First-principles data

1. scandium sesquiselenide (No. 11): r²SCAN+rVV10 modulus of rigidity (G) 27.9 GPa, modulus of elasticity in tension 70.1 GPa, Poisson's coefficient ν 0.26, ρ_calc 4.47 g/cm3, bulk modulus under hydrostatic loading 47.0 GPa, universal anisotropy index A^U 0.57 [experiment: Sc2Se3 (Sc2S3 type, orthorhombic, Fddd): density = 4.55 g/cm³ (298 K)]
2. HfZr5In3 (P63/mcm): r²SCAN modulus of rigidity (G) 51.5 GPa, modulus of elasticity in tension 133 GPa, Poisson's coefficient ν 0.29, ρ_calc 8.12 g/cm3, bulk modulus under hydrostatic loading 106 GPa, universal anisotropy index A^U 0.37
3. Ta2NiZn2O8 (No. 15): r²SCAN+U modulus of rigidity (G) 58.4 GPa, modulus of elasticity in tension 156 GPa, Poisson's coefficient ν 0.33, ρ_calc 7.83 g/cm3, bulk modulus under hydrostatic loading 153 GPa, universal anisotropy index A^U 0.63
4. Y2SbSe (No. 59): r²SCAN+rVV10 modulus of rigidity (G) 44.4 GPa, modulus of elasticity in tension 111 GPa, Poisson's coefficient ν 0.25, ρ_calc 5.91 g/cm3, bulk modulus under hydrostatic loading 74.0 GPa, universal anisotropy index A^U 1.4
5. Zr5InSi3 (P63/mcm): r²SCAN modulus of rigidity (G) 46.8 GPa, modulus of elasticity in tension 125 GPa, Poisson's coefficient ν 0.33, ρ_calc 6.29 g/cm3, bulk modulus under hydrostatic loading 125 GPa, universal anisotropy index A^U 0.33
6. Sr4Mo3O10 (Immm): r²SCAN+U modulus of rigidity (G) 81.2 GPa, modulus of elasticity in tension 209 GPa, Poisson's coefficient ν 0.29, ρ_calc 5.79 g/cm3, bulk modulus under hydrostatic loading 161 GPa, universal anisotropy index A^U 0.49
7. AgPdBa2Sb2 (No. 187): r²SCAN+rVV10 modulus of rigidity (G) 25.9 GPa, modulus of elasticity in tension 66.7 GPa, Poisson's coefficient ν 0.29, ρ_calc 6.65 g/cm3, bulk modulus under hydrostatic loading 50.0 GPa, universal anisotropy index A^U 0.23
8. Fe2RhPt3 (Cmmm): r²SCAN modulus of rigidity (G) 89.9 GPa, modulus of elasticity in tension 238 GPa, Poisson's coefficient ν 0.33, ρ_calc 15.6 g/cm3, bulk modulus under hydrostatic loading 228 GPa, universal anisotropy index A^U 0.54
9. Ga2In3Ba3 (No. 194): r²SCAN modulus of rigidity (G) 19.5 GPa, modulus of elasticity in tension 49.3 GPa, Poisson's coefficient ν 0.27, ρ_calc 5.88 g/cm3, bulk modulus under hydrostatic loading 35.2 GPa, universal anisotropy index A^U 0.07
10. BaCoAl6 (P4/mmm): r²SCAN modulus of rigidity (G) 47.7 GPa, modulus of elasticity in tension 118 GPa, Poisson's coefficient ν 0.24, ρ_calc 3.77 g/cm3, bulk modulus under hydrostatic loading 74.0 GPa, universal anisotropy index A^U 0.02
11. PaCeN2Te (No. 107): r²SCAN modulus of rigidity (G) 34.8 GPa, modulus of elasticity in tension 91.4 GPa, Poisson's coefficient ν 0.32, ρ_calc 8.48 g/cm3, bulk modulus under hydrostatic loading 78.7 GPa, universal anisotropy index A^U 5.0
12. Mn2Zn6Ge (C2/m): r²SCAN modulus of rigidity (G) 47.0 GPa, modulus of elasticity in tension 119 GPa, Poisson's coefficient ν 0.27, ρ_calc 7.42 g/cm3, bulk modulus under hydrostatic loading 86.7 GPa, universal anisotropy index A^U 0.16
13. Er(SeO3)Cl (Pnma): r²SCAN modulus of rigidity (G) 23.9 GPa, modulus of elasticity in tension 61.3 GPa, Poisson's coefficient ν 0.28, ρ_calc 5.05 g/cm3, bulk modulus under hydrostatic loading 36.4 GPa, universal anisotropy index A^U 5.2
14. Zr2Se3 (No. 12): r²SCAN modulus of rigidity (G) 42.2 GPa, modulus of elasticity in tension 106 GPa, Poisson's coefficient ν 0.25, ρ_calc 5.99 g/cm3, bulk modulus under hydrostatic loading 70.9 GPa, universal anisotropy index A^U 0.78
15. ZrCuGeAs (P4/nmm): r²SCAN modulus of rigidity (G) 65.1 GPa, modulus of elasticity in tension 167 GPa, Poisson's coefficient ν 0.28, ρ_calc 7.53 g/cm3, bulk modulus under hydrostatic loading 126 GPa, universal anisotropy index A^U 0.19
16. Sn2PdRuNb2 (No. 122): r²SCAN modulus of rigidity (G) 65.0 GPa, modulus of elasticity in tension 172 GPa, Poisson's coefficient ν 0.32, ρ_calc 8.80 g/cm3, bulk modulus under hydrostatic loading 161 GPa, universal anisotropy index A^U 0.02
17. ZnPd8 (No. 139): r²SCAN modulus of rigidity (G) 49.4 GPa, modulus of elasticity in tension 136 GPa, Poisson's coefficient ν 0.37, ρ_calc 11.5 g/cm3, bulk modulus under hydrostatic loading 181 GPa, universal anisotropy index A^U 1.6
18. GeSb4Te4 (No. 164): r²SCAN+rVV10 modulus of rigidity (G) 25.2 GPa, modulus of elasticity in tension 61.5 GPa, Poisson's coefficient ν 0.22, ρ_calc 6.40 g/cm3, bulk modulus under hydrostatic loading 33.9 GPa, universal anisotropy index A^U 2.5 [experiment: GeSb4Te4 (trigonal): density = 6.507 g/cm³ (calculated from X-ray cell)]
19. Ca3Pd2Zn4 (C2/m): r²SCAN modulus of rigidity (G) 16.3 GPa, modulus of elasticity in tension 44.4 GPa, Poisson's coefficient ν 0.36, ρ_calc 5.25 g/cm3, bulk modulus under hydrostatic loading 48.9 GPa, universal anisotropy index A^U 1.2
20. Pd4La2Ge3P (No. 115): r²SCAN modulus of rigidity (G) 34.8 GPa, modulus of elasticity in tension 95.1 GPa, Poisson's coefficient ν 0.36, ρ_calc 8.24 g/cm3, bulk modulus under hydrostatic loading 117 GPa, universal anisotropy index A^U 0.15
21. SnAlPd4Ba2 (No. 164): r²SCAN modulus of rigidity (G) 21.5 GPa, modulus of elasticity in tension 57.5 GPa, Poisson's coefficient ν 0.34, ρ_calc 7.01 g/cm3, bulk modulus under hydrostatic loading 57.1 GPa, universal anisotropy index A^U 0.94
22. K2NiF4-type ZrBa2O4: r²SCAN modulus of rigidity (G) 59.4 GPa, modulus of elasticity in tension 152 GPa, Poisson's coefficient ν 0.28, ρ_calc 6.02 g/cm3, bulk modulus under hydrostatic loading 116 GPa, universal anisotropy index A^U 0.30
23. Ca2SrTe3 (No. 71): r²SCAN+rVV10 modulus of rigidity (G) 25.6 GPa, modulus of elasticity in tension 63.3 GPa, Poisson's coefficient ν 0.23, ρ_calc 4.53 g/cm3, bulk modulus under hydrostatic loading 39.7 GPa, universal anisotropy index A^U 0.70
24. BiMnB2O6 (No. 2): r²SCAN+U modulus of rigidity (G) 61.5 GPa, modulus of elasticity in tension 162 GPa, Poisson's coefficient ν 0.32, ρ_calc 5.82 g/cm3, bulk modulus under hydrostatic loading 139 GPa, universal anisotropy index A^U 1.3
25. Zn9AuPd2 (No. 123): r²SCAN modulus of rigidity (G) 34.1 GPa, modulus of elasticity in tension 93.8 GPa, Poisson's coefficient ν 0.38, ρ_calc 9.74 g/cm3, bulk modulus under hydrostatic loading 126 GPa, universal anisotropy index A^U 3.7
26. Al3GaMn4 (No. 47): r²SCAN modulus of rigidity (G) 77.2 GPa, modulus of elasticity in tension 184 GPa, Poisson's coefficient ν 0.19, ρ_calc 5.51 g/cm3, bulk modulus under hydrostatic loading 96.6 GPa, universal anisotropy index A^U 1.2
27. mercury(II) sulfate (No. 31): r²SCAN modulus of rigidity (G) 21.1 GPa, modulus of elasticity in tension 57.6 GPa, Poisson's coefficient ν 0.36, ρ_calc 6.39 g/cm3, bulk modulus under hydrostatic loading 65.7 GPa, universal anisotropy index A^U 0.73 [experiment: density = 6.47 g/cm³]
28. C6H11NO2 (No. 2): r²SCAN+rVV10 modulus of rigidity (G) 7.2 GPa, modulus of elasticity in tension 18.9 GPa, Poisson's coefficient ν 0.31, ρ_calc 1.43 g/cm3, bulk modulus under hydrostatic loading 13.7 GPa, universal anisotropy index A^U 5.5
29. Sm2As4O9 (No. 2): r²SCAN modulus of rigidity (G) 27.4 GPa, modulus of elasticity in tension 66.2 GPa, Poisson's coefficient ν 0.21, ρ_calc 5.34 g/cm3, bulk modulus under hydrostatic loading 30.5 GPa, universal anisotropy index A^U 2.3
30. Fe2TlS2 (No. 63): r²SCAN modulus of rigidity (G) 21.6 GPa, modulus of elasticity in tension 56.3 GPa, Poisson's coefficient ν 0.30, ρ_calc 6.43 g/cm3, bulk modulus under hydrostatic loading 46.1 GPa, universal anisotropy index A^U 0.54
31. SrMgMnP2O8 (No. 2): r²SCAN+U modulus of rigidity (G) 33.4 GPa, modulus of elasticity in tension 88.2 GPa, Poisson's coefficient ν 0.32, ρ_calc 3.77 g/cm3, bulk modulus under hydrostatic loading 76.4 GPa, universal anisotropy index A^U 2.8
32. MnNb3O8 (Cm): r²SCAN+U modulus of rigidity (G) 48.7 GPa, modulus of elasticity in tension 133 GPa, Poisson's coefficient ν 0.37, ρ_calc 4.65 g/cm3, bulk modulus under hydrostatic loading 164 GPa, universal anisotropy index A^U 1.2